Computed values

1. Ge2VSe4 (R-3m): r2SCAN with spin–orbit coupling μ_orb of V (spins ∥ [1 0.50 0.02]) -0.025 μ_B
2. rhombohedral F6MnRe (#148): r2SCAN with spin–orbit coupling mL(Re) with spins along the c direction -0.193 μ_B
3. Fe2SnP (Pmmn): r2SCAN with spin–orbit coupling mL(Fe) with spins along the a direction 0.049 μ_B, mL(Fe) with spins along the c direction 0.045 μ_B
4. tetragonal CrF4Sr (#140): r2SCAN with spin–orbit coupling mL(Cr) with spins along the c direction -0.010 μ_B
5. cubic FeGeMnRu (#216): r2SCAN with spin–orbit coupling m_orb(Mn) for M ∥ [1 −1 1] 0.024 μ_B, m_orb(Fe) for M ∥ [1 −1 1] 0.033 μ_B, m_orb(Ge) for M ∥ [1 −1 1] -0.003 μ_B, m_orb(Mn) for M ∥ [110] 0.024 μ_B, m_orb(Fe) for M ∥ [110] 0.043 μ_B, m_orb(Ge) for M ∥ [110] 0.001 μ_B
6. inverse trirutile Cr2O6W (#136): r2SCAN with spin–orbit coupling mL(Cr) with spins along the c direction -0.027 μ_B
7. tetragonal MnPtZn2 (#139): r2SCAN with spin–orbit coupling mL(Mn) with spins along the a direction 0.016 μ_B, μ_orb of Mn (spins ∥ [0 1 −0.10]) 0.020 μ_B
8. orthorhombic CrSiZr (#62): r2SCAN with spin–orbit coupling mL(Zr) with spins along the c direction -0.007 μ_B, mL(Cr) with spins along the c direction -0.017 μ_B, mL(Cr) with spins along the a direction -0.017 μ_B
9. orthorhombic B4Fe3Ir2Y2 (#69): r2SCAN with spin–orbit coupling mL(Y) with spins along the c direction -0.002 μ_B, mL(Ir) with spins along the c direction 0.014 μ_B, mL(Y) with spins along the a direction -0.003 μ_B
10. orthorhombic CrTi2 (#63): r2SCAN with spin–orbit coupling m_orb(Cr) for M ∥ [410] -0.016 μ_B, mL(Cr) with spins along the c direction -0.016 μ_B
11. triclinic Ni6Pt2Sb (#2): r2SCAN with spin–orbit coupling μ_orb of Pt (spins ∥ [1 −0.36 −0.61]) 0.100 μ_B, μ_orb of Pt (spins ∥ [−0.27 1 −0.26]) 0.088 μ_B
12. tetragonal CCaMn2Si2 (#123): r2SCAN with spin–orbit coupling mL(Mn) with spins along the c direction 0.020 μ_B, mL(Si) with spins along the c direction -0.002 μ_B, mL(C) with spins along the c direction -0.004 μ_B, mL(Mn) with spins along the a direction 0.010 μ_B, mL(Si) with spins along the a direction -0.001 μ_B
13. tetragonal CrGdO4Sr (#107): r2SCAN with spin–orbit coupling m_orb(Gd) for M ∥ [1 −1 0] 0.017 μ_B, mL(Gd) with spins along the c direction 0.015 μ_B
14. tetragonal CNiRu2Sc (#123): r2SCAN with spin–orbit coupling mL(Ru) with spins along the a direction 0.018 μ_B, mL(C) with spins along the a direction -0.001 μ_B
15. tetragonal MnSe4SnTl2 (#121): r2SCAN with spin–orbit coupling mL(Mn) with spins along the a direction 0.015 μ_B, μ_orb of Mn (spins ∥ [0 1 −0.12]) 0.015 μ_B
16. orthorhombic CrFe4Ga (#74): r2SCAN with spin–orbit coupling μ_orb of Cr (spins ∥ b) -0.012 μ_B, mL(Cr) with spins along the a direction -0.019 μ_B